Simulation summary

| compound | space group | system | method | remark | result |
|---|---|---|---|---|---|
| AlAsO4 | Cmmm | (100) facet, d_slab = 6.0 Å | LDA | doubtful: it includes the strain energy of another functional's geometry | surface energy σ 2.3 J/m² |
| TiNbAlN | P-6m2 | - | GGA-PBEsol | without LO-TO splitting | highest optical phonon frequency at Γ 590 1/cm |
| WTi3O8 | Immm | - | LDA | - | magnetic moment 0.0 μB/atom |
| MnRu5 | P2/m | - | vdW-DF-C09 | - | electronic density of states near the Fermi level (within about 0.4 eV) 1.122 states/eV per atom; spin polarization near EF 1.20 %; largest on-site spin moment 1.560 Bohr magnetons |
| BaZn3Ga | I4mm | (100) facet, d_slab = 9.0 Å | HSE06 | doubtful | electronic density of states near the Fermi level (within about 0.2 eV) 0.499 states/eV per atom |
| BaGa2Ge2 | Cmcm | (010) facet, d_slab = 10.7 Å | GGA-PBEsol | - | electronic density of states near the Fermi level (within about 0.2 eV) 0.379 states/eV per atom |
| Co2AlSi2 | P-3m1 | iridium incorporated on the cobalt sublattice (Ir_Co), 1 of 18 replaced | HLE17 | - | electronic density of states near the Fermi level (within about 0.4 eV) 0.322 states/eV per atom |
| Hf2CuGa | Fm-3m | (110) facet, d_slab = 6.9 Å | r²SCAN | - | surface energy σ 1.8 J/m² |